We ran r²SCAN+rVV10 with HSE06 band edges on an In-on-Sb antisite (In_{Sb}) in InSb2S4Cl [C2/m] (4i site at (0.45, 0, 0.22)) (remark: further charges may be stable) and found that its emission linewidth at room temperature for hole capture by the -2 charge state is 0.43 eV. We ran r²SCAN with HSE06 band edges on a Ca vacancy defect (Vac_{Ca}) in CaMg3SiN4 [I41/a] (remark: further charges may be stable) and found that its free-to-bound emission linewidth at room temperature (electron capture in charge state -1) is 0.49 eV. When interstitial Cu in BiCu3S3 [P212121] is calculated with r²SCAN with HSE06 band edges, the emission linewidth at room temperature for hole capture by the 0 charge state is 0.29 eV. When a Si-for-Al substitution (Si_{Al}) in CuZn2AlTe4 [I-42m] is calculated with r²SCAN+rVV10 with HSE06 band edges, the emission linewidth at room temperature for hole capture by the 0 charge state is 0.27 eV. When S vacancy in Mg2Zn3SeS4 [I-4m2] (site 4f at 0 0.5 0.05) is calculated with r²SCAN with HSE06 band edges (remark: further charges may be stable), the free-to-bound emission linewidth at room temperature (electron capture in charge state +1) is 0.60 eV. When a K-for-Ba substitution (K_{Ba}) in BaSiO3 [R-3m] (6c site (0, 0, 0.21)) is calculated with r²SCAN with HSE06 band edges (remark: further charges may be stable), the free-to-bound emission linewidth at room temperature (electron capture in charge state 0) is 0.81 eV. When interstitial Y in tetragonal YNbO4 [I41/a] is calculated with r²SCAN with HSE06 band edges (remark: further charges may be stable), the emission linewidth at room temperature for hole capture by the +2 charge state is 0.65 eV. When an Al-for-Sn substitution (Al_{Sn}) in Sr4Hf3SnO12 [P-1] is calculated with r²SCAN with HSE06 band edges (remark: further charges may be stable), the free-to-bound emission linewidth at room temperature (electron capture in charge state 0) is 0.67 eV. When a native K interstitial (K_{i}) in KScO2 [R-3m] is calculated with r²SCAN with HSE06 band edges (remark: further charges may be stable), the emission linewidth at room temperature for hole capture by the 0 charge state is 0.62 eV. We ran r²SCAN with HSE06 band edges on a Mg vacancy defect (Vac_{Mg}) in SrMg2S3 [P-3m1] (remark: further charges may be stable) and found that its free-to-bound emission linewidth at room temperature (electron capture in charge state +2) is 0.69 eV. We ran r²SCAN with HSE06 band edges on a Na-for-B substitution (Na_{B}) in Al7BN8 [Cm] (remark: further charges may be stable) and found that its free-to-bound emission linewidth at room temperature (electron capture in charge state -1) is 0.59 eV. We ran r²SCAN+rVV10 with HSE06 band edges on a Br-for-Se substitution (Br_{Se}) in RbAgSe4 [P212121] (Wyck. 4a, frac. coords. 0.19 0.86 0.1) and found that its emission linewidth at room temperature for hole capture by the -1 charge state is 0.36 eV. We ran DFT-HSE06 on a Fe-for-Zr substitution (Fe_{Zr}) in orthorhombic CaZrO3 [Pnma] and found that its emission linewidth at room temperature for hole capture by the -2 charge state is 0.73 eV. We ran r²SCAN with HSE06 band edges on a La vacancy defect (Vac_{La}) in La3AgO6 [P2/m] (Wyck. 2n, x/a = 0.39, y/b = 0.5, z/c = 0.23) (remark: further charges may be stable) and found that its free-to-bound emission linewidth at room temperature (electron capture in charge state +1) is 0.57 eV. When a native O interstitial (O_{i}) in bixbyite In2O3 [Ia-3] is calculated with r²SCAN with HSE06 band edges, the free-to-bound emission linewidth at room temperature (electron capture in charge state +1) is 0.59 eV. When interstitial Ti in SrTiO3 [P4mm] is calculated with r²SCAN with HSE06 band edges (remark: further charges may be stable; By its imaginary polar vibration the perfect crystal would distort at 0 K, and these numbers are for the undistorted form), the emission linewidth at room temperature for hole capture by the +3 charge state is 0.51 eV. We ran DFT-HSE06 on a S-for-F substitution (S_{F}) in CaF2 [Fm-3m] (remark: further charges may be stable) and found that its emission linewidth at room temperature for hole capture by the -1 charge state is 0.72 eV. When a Li-for-Sr substitution (Li_{Sr}) in Sr6ZrO8 [Fm-3m] is calculated with r²SCAN with HSE06 band edges, the free-to-bound emission linewidth at room temperature (electron capture in charge state 0) is 0.63 eV. We ran r²SCAN with HSE06 band edges on a Ti-for-Nb substitution (Ti_{Nb}) in double perovskite Ba2TmNbO6 and found that its free-to-bound emission linewidth at room temperature (electron capture in charge state 0) is 0.67 eV. We ran r²SCAN with HSE06 band edges on a Be-on-Ge antisite (Be_{Ge}) in ZnBeGe2N4 [I-4] (Wyckoff 2b, (x, y, z) = (0, 0, 0.5)) (remark: further charges may be stable) and found that its free-to-bound emission linewidth at room temperature (electron capture in charge state -1) is 0.47 eV. When a native O interstitial (O_{i}) in ordered In1.5Al0.5O3 [R-3] is calculated with r²SCAN with HSE06 band edges (remark: further charges may be stable), the free-to-bound emission linewidth at room temperature (electron capture in charge state +1) is 0.67 eV. When a native Al interstitial (Al_{i}) in MgAl2S4 [Pnma] is calculated with r²SCAN with HSE06 band edges (remark: further charges may be stable), the emission linewidth at room temperature for hole capture by the +1 charge state is 0.47 eV. When a Sb-on-Ga antisite (Sb_{Ga}) in ordered Ga0.75Al0.25Sb [P-43m] is calculated with r²SCAN+rVV10 with HSE06 band edges (remark: further charges may be stable), the free-to-bound emission linewidth at room temperature (electron capture in charge state +2) is 0.16 eV. We ran r²SCAN with HSE06 band edges on a N-for-O substitution (N_{O}) in Lu3B5O12 [Pmna] (4g (0.25, 0.66, 0.25)) (remark: further charges may be stable) and found that its free-to-bound emission linewidth at room temperature (electron capture in charge state 0) is 0.79 eV.